Calculated properties

formula & symmetry & system & theory & remark & result & experiment \\
\hline
AlB2N2P & P3m1 & C substituting for P (3-fold site), 12.5% C & r2SCAN+rVV10 & doubtful: the k-mesh, or the interpolation on it, may be too coarse & DOS near E$_F$ (about ±0.4 eV) 0.081 states/eV per atom & - \\
Ag$_2$HgS$_2$Se$_2$Sn & C2 & point defect Cl$_{\mathrm{Se}}$, 1 in 8 & PET-OMAD-S (machine-learned potential) & - & energy of substitution -0.27 eV & - \\
TaPt5 & Cmmm & (010) surface, 11.8 Å film & HSE06 hybrid DFT & doubtful: it includes the strain energy of another functional's geometry & E$_{surf}$ 1.64 J m-2 & - \\
Ni3PtS4 & Fmmm & - & r2SCAN meta-GGA & - & ΔE$_f$ -0.47 eV/atom & - \\
PdSiZr(10-10) & P-62m & 5.7 Å film & HSE06 hybrid DFT & doubtful: it includes the strain energy of another functional's geometry & E$_{surf}$ 2.42 J m-2 & - \\
Ga$_5$N$_2$Sb$_3$ & Cm & - & r2SCAN meta-GGA & - & crystal density 5.990 g/cc; mean nearest-neighbour distance 2.234 Å; unit cell dimension a 12.57 Å; unit-cell parameter b 3.876 Å; lattice parameter c 9.648 Å; β (conventional cell) 119.0 ° & - \\
I & C2 & point defect Vac$_{\mathrm{I}}^{0}$ (site 3 of 4), 24-atom cell & HSE06+D3(BJ) & - & computed width of the largest electronic gap close to E$_F$ 1.482 eV; computed ε(lowest unoccupied) − ε(highest occupied) 0.053 eV; M$_{tot}$ per cell 1 μ_B; largest local magnetic moment (spin contribution) 0.165 μ_B & undoped I (Cmce): band gap = 1.3 eV \\
TiMnPtAl & F-43m & V substituting for Ti, 1 in 8 & r2SCAN+rVV10 & - & energy of substitution 1.29 eV & - \\